Task: estimate the DFT (PBEsol) result for the band of the rock of CH3 bonded to Si (the 3rd highest in wavenumber of 3 such; one mode per cell) at the reacting site after the step SiMe3(NMe2) → SiMe3* + NMe2* on bare Si(100), with buckled dimers (p(2×2)) (1.2 nm² cell) (remark: the product may have lower forms).
Answer: harmonic wavenumber 651 cm-1

Q: What does optB88-vdW//rev-vdW-DF2 give for the decomposition of HCOOH* to COOH* + H* over Rh(211) in the presence of coadsorbed cyclopentadienyl (Cp) at 1.7 nm⁻² (slab cell with a surface area of 1.78 nm²) (remark: the same calculation in rev-vdW-DF2 missed its lab check on clean surfaces' barriers; the barrier may be too high, as the path starts above the reactants' lowest state; the layer rearranges into a higher form than its reference, and a lower one may exist; the search may have missed a lower arrangement of the layer; any barrier to entering the layer is left out; the saddle is mainly another motion than the bond's breaking)?
A: The energy of the transition state relative to the gas-phase reactant is -0.52 eV.

Task: estimate the HSE06 ΔSCF on r2SCAN+rVV10 geometries result for a surface Mg atom (bonded to 3 O, and to C of the adsorbate; 0.5 Å above the adsorbate-free surface's top heavy atom) beside the adsorbed product of the step AlMe3 → AlMe2* + Me* on bare MgO(100) (coverage 0.71 per nm²) (remark: its lab check passed, but had no case like this; the product may have lower forms).
Answer: core-level Mg 2p3/2 binding-energy shift (relative to the substrate's own line) -0.10 eV

Task: estimate the r2SCAN+rVV10 result for the reaction O-H* + VCl4 → O-VCl3* + HCl (first ligand exchange) on hydroxylated monoclinic HfO₂(-111) with 2.3×10¹⁴ cm⁻² terminal and 2.3×10¹⁴ cm⁻² bridging OH groups (in-plane supercell area 1.31 nm²) (remark: other bonds change too).
Answer: length of the new V-O bond in the product 1.67 Å

Q: What does DD-r2SCAN give for a Ti-on-Si substitution paired with the N vacancy in β-Si₃N₄ (3-coordinate N site, mean N–Si bond length 1.73 Å, spin-only moments 0 μB (charge +3) and 1 μB (charge +2), charge +3 in a higher-lying local minimum) (remark: one charge is never the lowest (negative U); such barriers missed their lab check, and real ones can be far lower)?
A: The classical capture barrier from the configuration-coordinate curves (hole capture at charge +2) is 0.08 eV and the Marcus capture barrier (hole capture at charge +2) is 0.04 eV.

Task: estimate the rev-vdW-DF2//r2SCAN+rVV10 result for the reaction In-O-H* + SiCl4 → In-O-SiCl3* + HCl (next cycle's ligand exchange; following O-H* + InMe3 → O-InMe2* + CH4 and then O-InMe2* + H2O → O-InMe(OH)* + CH4 and then O-InMe(OH)* + H2O → O-In(OH)2* + CH4; the grafted In is bonded to one O and one OH of the surface) on α-cristobalite SiO2(101) with 4.9 single silanols per nm² (1.63 nm² cell) (remark: not checked against measurements; the starting surface has a lower form).
Answer: adsorption energy before reaction (negative if bound) -0.45 eV and reaction energy (from the separated reactants to the separated products, at the best site found) -0.57 eV

Q: What does RPBE//rev-vdW-DF2 give for the reaction Ni(Me-amd)2* → Ni(CH3NC(CH3)NCH2)(Me-amd)* + H* on Al/Ni-terminated NiAl(110) precovered with 5.5 C2H5 per nm² (1.64 nm² cell, Me-amd: N,N'-dimethylacetamidinate) (remark: the barrier may be far too high, as the path may not begin at the reactant's lowest pose; counts from the reactant's rearranged layer; the top may be too high, as its layer is in a higher form than the reactant's; the search may have missed a lower arrangement of the layer; getting through the layer probably has a higher barrier; it binds differently on the clean surface)?
A: The energy of the transition state less that on the clean surface, both relative to the gas is 4.74 eV.

Q: What does r2SCAN+rVV10//rev-vdW-DF2 give for SiHI3 adsorbed on Ni-terminated δ-Ni2Si(100) (axes b < a < c) precovered with 15.3 Si per nm² (1.05 nm² cell) (remark: the same calculation in rev-vdW-DF2 missed its lab check on clean surfaces)?
A: The adsorption energy (negative if bound) is -0.74 eV.

Task: estimate the result of a mean-field microkinetic model on r2SCAN+rVV10//rev-vdW-DF2 (worse than guessing on published processes) for TiF₄/SiHCl₃/H₂ thermal ALD of Ti₅Si₃ (dosed in that order) on Si/Ti-terminated Ti₅Si₃(0001) (doses: 10 Pa for 2 s then 100 Pa for 10 s then 100 Pa for 10 s, with 5 s purges) (remark: this model missed its lab check; some by-products' volatility is assumed; etching; that may be false, as this functional puts deposition too far uphill; the amount may depend on the film's assumed reach; the outcome rests on a by-product's vapour pressure, which is very unsure).
Answer: net Si growth per cycle (400 °C) -2.7 atoms/nm² and net Ti growth per cycle (400 °C) -4.5 atoms/nm²

Q: What does r2SCAN on r2SCAN+rVV10 geometries give for a C atom (bonded to 2 H and 2 C; one of 2 alike) of intact adsorbed Ru(EtCp)2 on clean Cu(100) (θ = 0.99 nm⁻²) (remark: partly dissociated, with a bond stretched by over 18%)?
A: The Bader charge of C (ground state) is 0.11 e, the Bader charge of C (with the core hole, counting its charge) is -1.06 e, the adsorbate's gain of Bader electrons with the core hole (which overstates the charge transfer) is 0.59 and the range of the initial-state C 1s shifts over the like atoms (highest less lowest) is 0.05 eV.

Task: estimate the r2SCAN+rVV10 result for Mg-doped polar orthorhombic Hf₀.₅Zr₀.₅O₂ (Pca2₁) with Mg on 6.25% of cation sites and charge-compensating vacancies on 3.12% of O sites (+2% biaxial strain relative to the polar phase's (111) plane, lowest-energy orientation for this phase, one Hf₁₅Zr₁₅Mg₂O₆₂ SQS cell).
Answer: volume per cation site 33.99 Å³ and mean in-plane stress (positive if tensile) 5.4 GPa

Task: estimate the rev-vdW-DF2//r2SCAN+rVV10 result for a fluorine-terminated rutile GeO₂(110) slab (5.6 on-top and 5.6 bridge-site F per nm²) that has adsorbed 3.7 HF per nm² (1.07 nm² slab cell) (remark: a rebuilt layer, which a real surface needn't reach; sensitive to the slab's thickness).
Answer: shift of the vacuum level from the unmodified surface (against the potential deep in the slab) -0.34 eV